Simulation summary

compound & symmetry & system & theory & remark & highest phonon wavenumber at q = 0 (without LO–TO splitting) [1/cm] \\
\hline
tantalum tungsten sulfide (TaWS$_4$) & - & sheet, under an in-plane biaxial strain of +1.2% & PBE & without LO-TO splitting & 386 \\
cubic tantalum aluminum silicide (Ta$_6$AlSi) & Pm$\bar{3}$ & - & SevenNet-l3i5 (machine-learned potential) & without LO-TO splitting & 297 \\